[r2SCAN+rVV10] F-adsorbed Ag(111) (θ = 1.2 F/nm², initially adsorbate-free surface), reaction 1/2 F2(g) → F(surface), surface unit cell of 0.86 nm² (remark: this method missed its lab check): cumulative average reaction energy up to this coverage, starting from zero = -2.92 eV